- V_O+H defect, one H occupying the O vacancy, in amorphous In2O3 (cells of 150 atoms), in charge state +1, with hydrogen bound to three indium atoms (1.78, 2.11, 2.40 Å) and 2.57 Å from the nearest oxygen: r2SCAN meta-GGA (remark: a learned potential made the glass; this method's wavenumbers just missed their lab check) highest harmonic wavenumber of H 1660 1/cm, net Bader charge of H -0.45 e
- InP, antimony-for-indium substitution (Sb_In), total magnetic moment 1 μB for q = +1 and 0 μB for q = 0: DD-r2SCAN (remark: such barriers missed their lab check, and real ones can be far lower) classical barrier for electron capture at charge state +1 (configuration-coordinate diagram) 0.02 eV, Marcus barrier for electron capture in charge state +1 0.01 eV, height of the crossing point above the initial-state minimum in the configuration coordinate diagram, hole capture at q = 0 1.69 eV, ΔE_b for h⁺ capture (Marcus), initial charge state 0 1.30 eV
- GaN(10-10) surface passivated with one fluorine atom on every top-layer gallium and one hydrogen atom on every top-layer nitrogen, etch step *NH + HI(g) → I (on 1 Ga) + *NH-H (HI splitting its H-I bond), simulation cell of 0.99 nm²: rev-vdW-DF2//r2SCAN+rVV10 (remark: not checked against measurements) energy change on adsorption of the intact reactant (negative if bound) -0.42 eV, ΔE_rxn from isolated reactants to product 0.95 eV
- single Ir adatom at an Co-substituted B-type step of Ir(111), with every second edge atom replaced by Co: DFT (PBEsol) (remark: the same calculation in r2SCAN+rVV10 missed its lab check on metal adatoms; the added element's arrangement is assumed; one such structure, met by chance) adsorption energy from the isolated gas-phase atom, surface-incorporated or rearranged configuration -7.907 eV
- monoclinic HfO2 (P21/c), Lu on Hf's site next to Ti on Hf's site, charge 0, spin 1/2, about C1 symmetry, nucleus: Ti with 7 O at 1.82 to 2.24 Å, part of the defect, 2.08 Å from the atom with the most spin: HSE06 hybrid DFT net unpaired spin inside the atomic Voronoi polyhedron -0.034 electrons, s-orbital spin population in the atom's PAW sphere -0.002 electrons, N_p↑ − N_p↓ in the atom's PAW sphere -0.003 electrons, d-orbital spin population in the atom's PAW sphere -0.033 electrons
- H-saturated 4H-SiC(000-1) (one H on each topmost C) after 12.2 H/nm² of adsorption, reaction 1/2 H2(g) → H(surface), surface area of 0.98 nm² per cell: HSE06//r2SCAN+rVV10 (remark: r2SCAN+rVV10 missed its lab check on metals; a rebuilt layer, which a real surface needn't reach; on the hexagonally stacked one of this polytype's two terraces) mean energy of reaction for building up this coverage from zero 0.10 eV, coverage-averaged reaction energy, 8.1 nm⁻² → this coverage -0.02 eV
- clean (0001) surface of β-Si3N4, I atom (bonded to Si of the surface) of reacted SiH2I2 (split into H2ISi (on N and Si) and I (on Si)), surface concentration Γ = 0.67 nm⁻²: r2SCAN ΔSCF on r2SCAN+rVV10 geometries (remark: its lab check passed, but had no case like this; the surface is metastable, as it has a lower form; other products may be lower) I 3d5/2 core ionization energy (relative to the vacuum level of the surface with no adsorbate, calibrated using one experimental peak) 625.42 eV
- F-covered AlN(0001) (3 F per 4 topmost Al), C atom (bonded to 2 H, C and Zn, and to Al of the surface; C-C 1.55 Å, C-Zn 1.98 Å, C-surface Al 2.27 Å) of intact adsorbed ZnEt2, surface concentration Γ = 1.00 nm⁻²: r2SCAN+rVV10 (remark: the slab has an unscreened polarization field; at best metastable, as a reacted form is lower; a bond of the surface opens) shortest C–H bond length 1.10 Å, maximum C–H bond length 1.11 Å, z coordinate relative to the highest non-hydrogen atom of the slab without adsorbate 0.4 Å
- TiC (Fm-3m, cubic), oxygen hopping between interstitial positions, ground state O on a C site with the C atom pushed out, 1 bar each of H2O and H2, dilute limit, no compound formation: PBEsol + harmonic transition-state theory on rescaled r2SCAN geometries and vibrations (remark: not checked against measurements; a lower path may have been missed) log10 P (permeability in atoms/m/s, T = 100 °C) -53.8, log10 P (permeability in atoms/m/s, T = 400 °C) -20.9, log10 P (permeability in atoms/m/s, T = 800 °C) -5.6
- Hf0.5Zr0.5O2 in the polar orthorhombic Pca2_1 phase, (101) film under 0% biaxial strain, one quasirandom Hf16Zr16O64 supercell, lowest of the unconstrained polarization-reversal paths found, 32 f.u. reversed: DFT-LDA (remark: not checked against measurements) ferroelectric switching barrier 56.3 meV per formula unit
- the aqueous cleavage of the B-O bond of B(OH)F-OSi(OH)3 (a cluster model of borosilicate glass) by OH⁻ with N(CH3)4⁺, 3 further explicit waters, etchant at 1 mol/L, its parts already together, an alternative to the lowest path found, associative path: r2SCAN-D4/SMD//B3LYP-D4 (remark: this method missed its lab check) ΔG‡ at 25 °C (maximum rise in G from the reactants or any prior minimum) 67.5 kJ mol⁻¹
- amorphous In-Ga-Zn oxide (In:Ga:Zn = 3:1:1), Zn atom (bonded to 4 O; 3.91 Å from the defect) at interstitial H (charge -1; as H on metal; nearest metals In at 1.9 Å, In at 2.2 Å, Ga at 2.8 Å, Zn at 2.9 Å and In at 2.9 Å): LAK on r2SCAN geometries (remark: such values missed their lab check; a learned potential made the glass; usually not the lowest form at this charge) C_Q(⁶⁷Zn) 29.8 MHz
- tetragonal rutile SnO2, rhodium-for-tin substitution (Rh_Sn), total magnetic moment 2 μB for q = +1 and 1 μB for q = 0: HISS generalised configuration coordinate offset ΔQ between the +1 and 0 charge states 1.20 amu^½ Å, peak atomic displacement for the +1/0 charge-state pair 0.05 Å
- alpha-quartz GeO2 (P3121, trigonal), yttrium-for-germanium substitution (Y_Ge), q = 0, S = 1/2, approximately C1 symmetry: DD-PBE0 on HSE06 geometries (remark: a lower, rearranged state exists) N↑ − N↓ summed over all Ge atoms -0.01 electrons, N↑ − N↓ summed over all O atoms 1.02 electrons, N↑ − N↓ summed over all Y atoms -0.01 electrons
- WC (P-6m2), Fe migration by the vacancy mechanism, on W's site, paired with a vacancy of W: optB86b-vdW on r2SCAN geometries (remark: not checked against measurements; activation energies built on it missed their lab check) migration barrier within the (001) plane 3.55 eV, upper bound on the migration barrier for three-dimensional diffusion 3.99 eV, highest transition-state energy among the impurity hops, referenced to the ground-state impurity–vacancy complex 2.57 eV
- interstitial B at the tetragonal WSi2(110)/N-terminated TiN(111) interface, areal solute density 1/0.71 nm⁻², commensurate 4:9 surface cells, θ = 0.2°, ε(TiN) = 1.2%, 0.4%: RPBE (remark: the same calculation in r2SCAN missed its lab check; an idealized interface, with no sites tried inside the TiN; the fracture surfaces are metastable) Rice-Wang change in work of separation per solute atom, solute on the WSi2 fracture surface (negative if embrittling) -0.11 eV